{"compound": "CH2CHCHCH adsorbed on the Ru(10-15) surface", "method": "rev-vdW-DF2", "net Bader charge on the adsorbate [e]": -0.77, "work function change on adsorption (one adsorbate per 1.35 nm²) [eV]": -0.37, "highest harmonic wavenumber of the adsorbate [cm-1]": 3045}
{"compound": "MoCp adsorbed on Mo(321)", "method": "rev-vdW-DF2", "net Bader charge on the adsorbate [e]": -1.06, "work function change on adsorption (one adsorbate per 1.11 nm²) [eV]": -0.47, "highest harmonic wavenumber of the adsorbate [cm-1]": 3062}
{"compound": "cyclo[CCHCHCHCHCH] adsorbed on Si-terminated C54-TiSi2(111)", "method": "rev-vdW-DF2", "net Bader charge on the adsorbate [e]": -0.73, "work function change on adsorption (one adsorbate per 1.36 nm²) [eV]": -0.43, "highest harmonic wavenumber of the adsorbate [cm-1]": 3099}
{"compound": "acetic acid adsorbed on amorphous SiO2 with 4.1 OH per nm²", "system": "coverage 0.69 × 10¹⁴ cm⁻², molecular state", "method": "r²SCAN+rVV10", "remark": "one small patch, and a learned potential made the glass; the surface is metastable, as it has a lower form", "net Bader charge on the adsorbate [e]": 0.02, "vacuum level shift on adsorption [eV]": 0.20}